First-principles data

## HfNiGe (Pnma), r2SCAN structure, axes b < a < c
DFT-PBEsol results
Fermi velocity averaged over the Fermi surface: 2.68 ×10⁵ m/s

## hexagonal Ni2Si, at the r2SCAN equilibrium geometry
DFT-r2SCAN results
remark: the lattice has imaginary phonons at 295 K in one or more functionals
Fermi velocity averaged over the Fermi surface: 5.28 ×10⁵ m/s